Crystal & Symmetry & Method & Remark & Result \\
\hline
mercury ferrite (HgFe$_2$O$_4$) & Fd$\bar{3}$m & Boltzmann equation in r²SCAN+U & without scattering by spins & ratio of maximum to minimum directional lattice thermal conductivity at room temperature from the Boltzmann transport equation with r2SCAN+U 1.00; lattice thermal conductivity along the least conductive direction at room temperature (BTE, r2SCAN+U) 3.87 W m⁻¹ K⁻¹; average κ$_{lat}$ (r2SCAN+U, 300 K) 3.87 W m⁻¹ K⁻¹ \\
triclinic nickel(II) metavanadate & - & Boltzmann equation in r²SCAN+U & without scattering by spins & ratio of maximum to minimum directional lattice thermal conductivity at room temperature from the Boltzmann transport equation with r2SCAN+U 1.46; lattice thermal conductivity along the least conductive direction at room temperature (BTE, r2SCAN+U) 4.65 W m⁻¹ K⁻¹; Tr(κ$_{ph}$)/3 at room temperature from the phonon Boltzmann equation at the r2SCAN+U level 5.78 W m⁻¹ K⁻¹; average lattice thermal conductivity at room temperature for a grain size of 50 nm (r2SCAN+U) 3.6 W m⁻¹ K⁻¹ \\